First-principles data

Compound	System	Theory	Remark	Initial-state Al 2p binding-energy shift from the perfect crystal (mean over 2 atoms 2.8 Å from the defect's centre) [eV]	Initial-state Al 2p binding-energy shift from the perfect crystal (one atom 2.9 Å from the defect's centre) [eV]	Initial-state Al 2p binding-energy shift from the perfect crystal (mean over 2 atoms 3.3 Å from the defect's centre) [eV]
aluminum nitride AlN	defect pair of a Ca substitutional on Al and a N-site vacancy (Ca_{Al}–V_{N}), charge state +2	r2SCAN meta-GGA	such values missed their lab check, which had only other elements	1.74	1.39	0.47